First-principles data

When a substrate-free HfO2 film 6 cation layers thick, cut parallel to the (100) plane of the antipolar Pbca crystal (Miller indices referred to a 10.0 × 5.2 × 5.0 Å cell, under -3% biaxial strain, clean surfaces) is calculated with r2SCAN+rVV10 (remark: not checked against measurements; it may have no barrier to the lower form; only metastable), the surface stress along the cell's 4.89 Å edge (positive if tensile) is 4.06 N/m, the surface stress perpendicular to the cell's 4.89 Å edge (positive if tensile) is 5.41 N/m and the magnitude of the shear surface stress along the cell's 4.89 Å edge is 3.70 N/m.